Computed values

Ta2Sr3O8 in C2/c
functional: Boltzmann equation in r²SCAN
off-diagonal share of the lattice thermal conductivity at 300 K from r2SCAN Boltzmann transport: 10.12 %
highest-to-lowest directional ratio of lattice thermal conductivity κl at 300 K obtained by solving the BTE with r2SCAN force constants: 1.25
lowest directional κL at 300 K (r2SCAN, phonon BTE): 3.58 W/m-K
r2SCAN BTE mode-averaged phonon linewidth normalized by frequency at 300 K: 2.52 %
κl,avg at T = 300 K (r²SCAN): 4 W/m-K